Simulation summary

When HP1-SiS₂ is calculated with HSE06+D3, the shortest bond length from Si to its first coordination sphere is 2.121 Å and the maximum first-shell bond length around silicon is 2.132 Å.
We ran r²SCAN on monoclinic Si in P2₁/m, monoclinic and found that its shortest bond length from Si to its first coordination sphere is 2.281 Å and its maximum first-shell bond length around silicon is 2.394 Å.
We ran r²SCAN on SnSi2Ge2 in Cm and found that its shortest bond length from Si to its first coordination sphere is 2.385 Å and its maximum first-shell bond length around silicon is 2.600 Å.
When monoclinic CdCu₂SiS₂Te₂ in C2, monoclinic is calculated with HSE06, the shortest bond length from Si to its first coordination sphere is 2.162 Å and the maximum first-shell bond length around silicon is 2.162 Å.
We ran r²SCAN on monoclinic ordered Sn₀.₂₅Si₀.₂₅Ge₀.₅ in Pm, monoclinic and found that its shortest bond length from Si to its first coordination sphere is 2.392 Å and its maximum first-shell bond length around silicon is 2.552 Å.
We ran r²SCAN on monoclinic PbSn₄GeSi₂ in Cm, monoclinic and found that its shortest bond length from Si to its first coordination sphere is 2.420 Å and its maximum first-shell bond length around silicon is 2.687 Å.